DFT results

a-SiO<sub>2</sub> with a surface OH coverage of 4.1 per nm², tris(acetylacetonato)ruthenium adsorbed on a full inhibitor layer of acetic acid (bound by AcOH + OH* → C2H3O2* + H2O; 3.4 per nm²), 1.45 nm² cell by HSE06-D3(BJ)//r2SCAN+rVV10 (remark: not checked against measurements; crowded by its periodic images; one patch of a glass that a learned potential made; the slab has a lower form) => ΔE<sub>ads</sub> for the molecularly adsorbed state (negative = stable) -1.26 eV
bare tungsten(110), methoxo(methyl)bis(methylcyclopentadienyl)hafnium adsorbed on a full inhibitor layer of butylphosphonic acid (bound by BuPO3H2 → PC4H10O3* + ½ H2; 5.4 per nm²), 1.48 nm² cell by rev-vdW-DF2//r2SCAN+rVV10 (remark: not checked against measurements) => ΔE<sub>ads</sub> for the molecularly adsorbed state (negative = stable) -0.55 eV